formula, symmetry, case, theory, substitution energy E_sub [eV]
Zr2ZnSi, C2, "Mo substitutional on Zr (next to 3 Si and 4 Zn), 1 in every 14 substituted", r²SCAN+rVV10, 1.5